Simulation summary

With r2SCAN, we obtain for cleavage through a sheet of Y on Ir sites in the (111) plane of iridium (Ir) [Fm-3m] (Y areal density 3.91 nm⁻², i.e. 1 per 4 in-plane primitive cells, uncharged cell, interlayer spacing 2.22 Å at the cut) an unrelaxed separation energy at an opening displacement of 0.25 Å of 0.465 J m-2, an unrelaxed separation energy at an opening displacement of 0.45 Å of 1.158 J m-2, an unrelaxed separation energy at an opening displacement of 0.65 Å of 1.873 J m-2, an unrelaxed separation energy at an opening displacement of 0.9 Å of 2.654 J m-2, an unrelaxed separation energy at an opening displacement of 1.4 Å of 3.705 J m-2 and an unrelaxed separation energy at an opening displacement of 2.2 Å of 4.414 J m-2.
With r2SCAN, we obtain for cleavage on the (11-20) plane of silicon(IV) oxide (SiO2) [P3_121] (α-quartz polymorph, O/O terminations, corrugated fracture surfaces overlapping by 1.05 Å along the plane normal) (remark: may depend on the slab's thickness) an unrelaxed cleavage energy at full separation of 7.599 J m-2.
With r2SCAN, we obtain for cleavage on the (10-10) plane of dipalladium silicide (Pd2Si) [P-62m] (Fe2P prototype, cleavage between planes spaced 1.49 Å, asymmetric terminations: Pd and Si on one surface, Pd only on the other) an unrelaxed separation energy at an opening displacement of 1.4 Å of 2.671 J m-2, an unrelaxed separation energy at an opening displacement of 1.9 Å of 3.194 J m-2, an unrelaxed separation energy at an opening displacement of 2.6 Å of 3.545 J m-2, an unrelaxed separation energy at an opening displacement of 3.6 Å of 3.705 J m-2 and an unrelaxed cleavage energy at full separation of 3.750 J m-2.
With r2SCAN, we obtain for cleavage on the (0001) plane of Al3Ir [P6_3/mmc] (Na3As prototype, cleavage between planes spaced 1.24 Å, both surfaces ending in Al) (remark: r2SCAN probably overstates the clean faces' magnetism) an unrelaxed separation energy at an opening displacement of 1.05 Å of 2.014 J m-2, an unrelaxed separation energy at an opening displacement of 1.4 Å of 2.483 J m-2, an unrelaxed separation energy at an opening displacement of 1.9 Å of 2.844 J m-2, an unrelaxed separation energy at an opening displacement of 2.6 Å of 3.053 J m-2, an unrelaxed separation energy at an opening displacement of 3.6 Å of 3.181 J m-2 and an unrelaxed cleavage energy at full separation of 3.206 J m-2.
Calculations on cleavage on the (0001) plane of AlTi2C [P6_3/mmc] (MAX phase, separated at the Ti–Al interplanar gap (2.28 Å)) with r2SCAN (remark: r2SCAN probably overstates the clean faces' magnetism) yield an unrelaxed separation energy at an opening displacement of 0.15 Å of 0.089 J m-2, an unrelaxed separation energy at an opening displacement of 0.3 Å of 0.313 J m-2, an unrelaxed separation energy at an opening displacement of 0.45 Å of 0.629 J m-2, an unrelaxed separation energy at an opening displacement of 0.6 Å of 0.999 J m-2, an unrelaxed separation energy at an opening displacement of 0.8 Å of 1.525 J m-2 and an unrelaxed separation energy at an opening displacement of 0.87 Å of 1.712 J m-2.